Calculations on the etch step (*O)2SiF2 + H2S(g) → (*O)SiF2(SH) + *OH (H2S breaking the Si-O back bond; once the site has reacted with 1 HF) on amorphous SiO2 with a surface OH density of 4.1 nm⁻² (at the Si atom initially bonded to two F (1.57, 1.58 Å) and two O (1.60, 1.61 Å), 1.61 Å bond cleaved, 1.45 nm² surface cell) with transition-state theory on HSE06-D3(BJ)//r²SCAN+rVV10 with a CCSD(T) cluster correction (remark: r2SCAN+rVV10 missed its lab check on barriers; one patch of a glass that a learned potential made; one site of one small amorphous model; the surface is metastable, as it has a lower form) yield a log₁₀ of the barrier-crossing rate (s⁻¹ per free site) from the gas phase at 25 °C and 1 Torr of -25.5, a log₁₀ of the barrier-crossing rate (s⁻¹ per free site) from the gas phase at 250 °C and 1 Torr of -13.8, a log₁₀ of the barrier-crossing rate (s⁻¹ per free site) from the gas phase at 600 °C and 1 Torr of -7.3, a log10(k/s⁻¹) for barrier crossing from the adsorbed state at 25 °C of -21.8, a log10(k/s⁻¹) for barrier crossing from the adsorbed state at 250 °C of -7.6 and a log10(k/s⁻¹) for barrier crossing from the adsorbed state at 600 °C of 0.0. With DFT (PBEsol), we obtain for the band of the antisymmetric Ge-H stretch of GeH2 bonded to two Ge (2 modes per cell) at the reacting site before the step H* + H* → H2(g) (with both atoms from the first of two neighbouring top atoms that aren't dimerised (GeH-H and GeH-H); each site atom also has an outer H) on H-covered Ge(001)-2×1 (2.6 nm² cell) an intensity-weighted band center in the harmonic approximation of 2032 cm-1. With DD-r²SCAN, we obtain for In(Si)-B(Si) in Si (total magnetic moment 1 μB for q = -1 and 0 μB for q = -2) (remark: the pair isn't bound at some charges) a configuration-coordinate difference ΔQ between the q = -1 and q = -2 equilibrium geometries of 1.39 amu^½ Å and a largest atom displacement on changing charge state, -1/-2 of 0.09 Å. With DFT (PBEsol), we obtain for vacancy-mediated Ta diffusion on the Zr sublattice in m-ZrO2 (path: the lowest for long-range travel along one line, charge -3) (remark: not checked against measurements) a migration barrier of 3.13 eV. Calculations on a shorted capacitor of polar (Pca21) ZrO2 (001) between Pt(111) electrodes (8 cation planes thick, fcc Pt strained to fit the film, abrupt single-domain model, polarization counted from cubic fluorite) with LDA on r²SCAN+rVV10 geometries (remark: the same calculation in r2SCAN+rVV10 missed its lab check; the electrode is strained by up to 5.3%; an electrode reconstructed; includes any change in the interface's bonding) yield a ferroelectric modulation of the electron barrier height (polarisation away from minus towards the electrode) of -0.09 eV. Calculations on a surface Ru atom (bonded to H, 6 Al and 4 Ru, and to B of the adsorbate; 0.1 Å above the adsorbate-free surface's top heavy atom; one of 2 alike) beside intact adsorbed BH3 on clean RuAl(110) slab (at a coverage of 1.00/nm²) with RPBE ΔSCF on r²SCAN+rVV10 geometries (remark: its lab check passed, but had no case like this; partly dissociated, with a bond stretched by over 18%; its calibration, in a metal, may not carry over) yield a Ru 3d5/2 BE (vs. EF, one-point calibration to experiment) of 279.06 eV. With RPBE on r²SCAN geometries, we obtain for Ir substituting for Ru in amorphous Ru50Ta50 (mean value over the sites sampled) (remark: not checked against measurements; a learned potential made the glass; only 2 sites gave a value; sites were chosen for an easy hop of the host's atom) a binding energy to a neighboring Ru vacancy (positive = attractive) of 0.06 eV and a vacancy exchange barrier with a neighboring Ru vacancy of 0.82 eV. Calculations on an O atom (bonded to 2 In and 1 Zn; 3.81 Å from the defect) at interstitial H (charge +1; as a hydroxyl; nearest metals Zn at 2.6 Å, Ga at 2.6 Å, Zn at 2.7 Å, In at 2.8 Å and In at 3.2 Å) in melt-quenched amorphous InGaZnO4 (quench rate 3 K/ps) with r2SCAN meta-GGA (remark: not checked against measurements; a learned potential made the glass; includes a lasting rearrangement of the glass; without the cell's charged background, about 0.2 eV higher per unit of positive charge; with the core hole its sign may differ) yield an initial-state chemical shift of the O 1s binding energy from its mean in the defect-free film of -0.42 eV and an initial-state ΔBE(O 1s) vs. the same atom without the defect of -0.01 eV. With DFT-LDA, we obtain for a rutile-based superlattice of TiO2 and ZrO2 layered parallel to the (100) plane (alternating 3 and 1 cation layers, zero stress, space group P2, axes of the ideal rutile cell) (remark: not checked against measurements) a length of lattice vector a of 4.619 Å, a b of 4.608 Å, a lattice constant c of 3.016 Å, a Vf.u. of 32.10 Å3 and a maximum deviation of the cell angles from 90° of 0.3 degrees. Calculations on the aqueous reaction H3PO4 + Al(OH)2(NHAl(OH)2(H2O))(H2O) → P(O)(OH)2(OAl(OH)2(H2O)) + Al(OH)2(NH2)(H2O) (1 M undissociated species in pure water, implicit solvent only) with DLPNO-CCSD(T)/CBS//B3LYP-D4 plus ωB97M-V/SMD solvation (remark: checked against only a few measurements) yield a free-energy change ΔG from reactants to products at 25 °C of -77.5 kJ mol⁻¹. With ωB97X-D3(BJ), we obtain for gaseous HfF2(OH)2⁻ (doublet, anion of: difluorodihydroxohafnium) (remark: the ion is at best metastable) a Hirshfeld partial charge on hafnium of 0.38 e, a least positive Hirshfeld charge at a single F center of -0.38 e, a Hirshfeld charge of the most positive fluorine atom of -0.36 e, a net charge of each hydroxo group from Hirshfeld population analysis of -0.32 e, a spin population (Hirshfeld) of the hafnium atom of 0.92 and a Hirshfeld ρs per F atom of 0.02. Calculations on Cr(i) in α-quartz GeO2 with r2SCAN meta-GGA (remark: this charge state isn't settled) yield a Cr–O nearest-neighbour bond length for charge +5 of 1.67 Å, a Cr–O nearest-neighbour bond length for charge +3 of 2.00 Å, a Cr–O nearest-neighbour bond length for charge +2 of 2.02 Å and a Cr–O nearest-neighbour bond length for charge 0 of 1.85 Å. With DFT (PBEsol), we obtain for Sn4As3 (space group R-3m) (r2SCAN structure) (remark: without dispersion, so weakly bound layers or chains may lie too far apart) an areal ballistic conductance for transport normal to the (0001) plane of 0.315 ×10¹⁵ S/m², an areal ballistic conductance for transport normal to the (10-10) plane of 0.453 ×10¹⁵ S/m², an areal ballistic conductance for transport normal to the (11-20) plane of 0.457 ×10¹⁵ S/m² and an areal ballistic conductance for transport normal to the (10-11) plane of 0.450 ×10¹⁵ S/m². Calculations on the reaction [C4H7O2]* + MoCl5 → Cl* + [C4H7O2]MoCl4 at a full inhibitor layer of butanoic acid (bound by nPrCOOH + NH2* → C4H7O2* + NH3; 4.3 per nm²), less one molecule per cell, on non-crystalline Si3N4 with 4.3 surface NH2 and 4.3 surface NH per square nanometer (1.16 nm² surface unit cell) with r²SCAN+rVV10 (remark: an unconfirmed saddle; one patch of a glass that a learned potential made; the slab has a lower form) yield a reacting Mo-O distance at the transition state of 2.38 Å, a reacting Cl-Si distance at the transition state of 2.76 Å, a reacting Mo-Cl distance at the transition state of 2.54 Å and a reacting O-Si distance at the transition state of 1.99 Å. With HSE06 hybrid DFT, we obtain for Zr3AlN (space group Cmcm) (r2SCAN-relaxed structure, a < c < b) an areal ballistic conductance for transport normal to the (111) plane of 0.650 ×10¹⁵ S/m². Calculations on one H2O molecule in vitreous Ta3N5 with r²SCAN+rVV10 (remark: not checked against measurements; a learned potential made the glass; for the intact gas, which may also react with the glass) yield a binding energy at the deepest site in the host (free gas as zero, negative if bound, median across 5 cells) of -0.64 eV and an incorporation energy with zero-point correction at the most stable site (from the free gas, negative if exothermic, median over 5 cells) of -0.54 eV.